DFT results

interstitial hydrogen near the SiO$_{2}$-on-Si$_{0.5}$Ge$_{0.5}$(001) interface, Si$_{0.5}$Ge$_{0.5}$ strained to Si, 4.0 Å inside the Si$_{0.5}$Ge$_{0.5}$ from interface no. 2, bonded to 2 Si for the +1 charge state, to 1 Si for the -1 charge state; HISS (remark: one site in one model; its depth differs with its charge; the same calculation in HSE06 missed its lab check); Fermi level position above the Si$_{0.5}$Ge$_{0.5}$ VBM where the stable charge state changes between +1 and -1: 0.60 eV